First-principles data

Formula; Symmetry; System; Method; Remark; Result
m-zirconia; -; C–F defect pair (C_O–F_i); HSE06 hybrid DFT; "C_O–F_i(+4) can rearrange into a lower defect; C_O–F_i can rearrange into a lower defect; C_O(+6) may not be converged; F_i(+1) can rearrange into a lower defect; F_i can rearrange into a lower defect"; pairing energy (energy released on pairing) for Fermi level at the host's own trapped hole's level -1.87 eV
olivine-type Mg2SiSe4(121) surface; -; outermost layer Se, subsurface 2 Se, from the bulk band edges; r2SCAN meta-GGA; -; IP 6.37 eV
monoclinic ZnNi4O5(31-2) surface; C2/m; outermost layer ZnNi4O5, subsurface ZnNi4O5, from the bulk band edges; HSE06 hybrid DFT; -; IP 5.65 eV
orthorhombic K2AuP; Cmcm; S dopant on a P site, growth conditions giving the lowest defect formation energy; r2SCAN+rVV10 with HSE06 band edges; -; defect formation energy at mid-gap 0.84 eV